Calculated properties

| Compound | Symmetry | Functional | Remark | Highest Γ-point phonon frequency [cm^-1] |
|---|---|---|---|---|
| Sc4Ru3Ga | R-3m | SevenNet-l3i5 (machine-learned potential) | without LO-TO splitting | 225 |